Calculated properties

Formula; Space group; System; Method; Remark; top zone-centre optical mode [1/cm]
CsInSnF6; P312; -; SevenNet-l3i5 (machine-learned potential); without LO-TO splitting; 506
MoNi3Ag4; R3m; -; PET-OMat-S (machine-learned potential); without LO-TO splitting; 254
PdFe4; C2/m; -; SevenNet-l3i5 (machine-learned potential); without LO-TO splitting; 289
C8H4N2Se2; P2_1/c; at 1.5 GPa; HSE06+D3; without LO-TO splitting; 3235
Fe2PtAl3; P4/mmm; -; PBEsol; without LO-TO splitting; 377
C14H9I; Pnma; at 6 GPa; r2SCAN+D3(BJ); without LO-TO splitting; 3252
LaBiCu2O4; P-3m1; -; GAM; without LO-TO splitting; 628
MnFe3Ni12; P4/mmm; -; MEAM (force field); without LO-TO splitting; 307
SbGaO3; P4mm; -; MACE-MPA-0+D3(BJ) (machine-learned potential); without LO-TO splitting; 605
magnesium indium sulfide; R-3m; -; vdW-DF3-opt2; without LO-TO splitting; 391
RuCoCu2Al2; Fmm2; -; PET-OMat-S (machine-learned potential); "doubtful: it relaxed to a cell whose proportions differ from the given one's by over 8%; without LO-TO splitting"; 391
TaNb7; I4/mmm; -; GFN1-xTB (tight binding); without LO-TO splitting; 167